First-principles data

| crystal | method | calculated Eg,dir − Eg,fund (OT hybrid functional) [eV] | optimally tuned short-range exact-exchange fraction [%] | quadratic spread of the Wannier function used to tune the functional [Å²] |
|---|---|---|---|---|
| wurtzite AlN | an optimally tuned hybrid (PBE-based) | 0.00 | 30.0 | 1.29 |